Calculated properties

## extra N atom at an interstitial site near the SiO2/Si3N4 interface, 1.2 Å into the amorphous SiO2 from interface 1, bonded to 1 N at charge +3, bonded to 3 Si at charge -3
HSE06 hybrid DFT results
remark: one site in one model; the defect moves or rebonds away from this site; its depth differs with its charge; this method missed its lab check; includes rebonding
energy of the vertical 0 → -1 charge transition level measured from the valence band edge of amorphous Si3N4: 3.74 eV
E_relax after vertical transition (0 → -1): 2.25 eV
energy of the vertical -1 → 0 charge transition level measured from the valence band edge of amorphous Si3N4: -0.01 eV
E_relax after vertical transition (-1 → 0): 1.50 eV
total mass-weighted displacement, 0/-1: 10.7 amu^½ Å